DFT results

[ωB97M-V/C-PCM//B3LYP-D4] HBr-induced splitting of MoO2(OH)-OMoO2OH (MoO3 model cluster) at its Mo–O bond under aqueous conditions, 3 additional explicit water molecules, 1 M preassociated etchant, incoming ligand binds to the metal first (remark: this method missed its lab check; the vibrations don't confirm a saddle; the metal has fewer neighbors than in many solids, so may react far more easily than its film; the metal may hold too few waters; ωB97M-V's barriers on metals are below measured ones; forms with a further bridge, which can be much lower, were left out): activation free energy at 25 °C (largest rise from the reactants or any earlier minimum) = 48.2 kJ/mol, lg(k/s⁻¹) per bond from Eyring theory at 25 °C and c(preassociated etchant) = 1 mol/L = 4.4
[LC-ωPBE-D3(BJ)/SMD//B3LYP-D4] aqueous cleavage of the In-O bond of In(OH)2(H2O)-OZn(OH)(H2O)2 (a cluster model of an oxide of In, Ga, Zn or Sn, such as IGZO or ITO) by HF with H3O⁺, 3 additional explicit water molecules, 1 M pre-associated etchant, alternative to the lowest pathway found, incoming group binds to the metal first (remark: this method missed its lab check; the metal has fewer neighbors than in many solids, so may react far more easily than its film; the metal may hold too few waters; ωB97M-V's barriers on metals are below measured ones; forms with a further bridge, which can be much lower, were left out): activation free energy at 25 °C (largest rise from the reactants or any earlier minimum) = 41.7 kJ/mol
[ωB97M-V/C-PCM//B3LYP-D4] HF-assisted aqueous peroxyacetic acid oxidation of Si-H in the Si(SiH3)F2-H model cluster of silicon, +3 explicit H2O, [preassociated etchant] = 1 M, stepwise oxidation (remark: this method missed its lab check): activation free energy at 25 °C (largest rise from the reactants or any earlier minimum) = 88.1 kJ/mol, lg(k/s⁻¹) per bond from Eyring theory at 25 °C and c(preassociated etchant) = 1 mol/L = -2.6
[ωB97M-V/SMD//B3LYP-D4] neutral hydrolysis of the Ge–N bond of GeF3-NHGe(OH)3 (a model cluster for the oxidized germanium nitride surface) in water, in neat water with 3 additional explicit waters, associative route (remark: this method missed its lab check): activation free energy at 25 °C (largest rise from the reactants or any earlier minimum) = 42.4 kJ/mol, log₁₀(k_TST/s⁻¹) per bond (pure H₂O, 25 °C) = 5.4
[PBE0-D3(BJ)/SMD//B3LYP-D4] the aqueous cleavage of the In-O bond of [In(OH)3-OSi(OH)3]⁻ (a cluster model of a silicate of In) by H2O2 (keeping its O-O bond), 3 further explicit waters, etchant at 1 mol/L, a path on which the metal first binds the new group (remark: this method missed its lab check; the metal has fewer neighbors than in many solids, so may react far more easily than its film; the metal may hold too few waters; ωB97M-V's barriers on metals are below measured ones; forms with a further bridge, which can be much lower, were left out): activation free energy at 25 °C (largest rise from the reactants or any earlier minimum) = 31.2 kJ/mol, per-bond log10 TST rate (rate in s⁻¹) for 1 M etchant at T = 25 °C = 7.3
[ωB97M-V/SMD//B3LYP-D4] oxidation of the Zn–Te bond in the ZnTe cluster model Zn(OH)(H2O)2-TeH by H2O2 in aqueous solution, 3 extra explicit H2O, [etchant] = 1 M, one-step oxidation, not the lowest path found (remark: this method missed its lab check; probably too high, as this functional overestimates saddles with a long O-O bond; the metal has fewer neighbors than in many solids, so may react far more easily than its film; the metal may hold too few waters; ωB97M-V's barriers on metals are below measured ones): activation free energy at 25 °C (largest rise from the reactants or any earlier minimum) = 105.3 kJ/mol
[r²SCAN-D4/SMD//B3LYP-D4] acid hydrolysis of the Ti–O bond in the TiO2 cluster model Ti(OH)F2-OTi(OH)3 by aqueous H3O⁺, hydrolysis in 1 M etchant with 3 extra explicit solvent waters (remark: this method missed its lab check; the metal has fewer neighbors than in many solids, so may react far more easily than its film; the metal may hold too few waters; ωB97M-V's barriers on metals are below measured ones; forms with a further bridge, which can be much lower, were left out): activation free energy at 25 °C (largest rise from the reactants or any earlier minimum) = 48.0 kJ/mol, per-bond log10 TST rate (rate in s⁻¹) for 1 M etchant at T = 25 °C = 4.4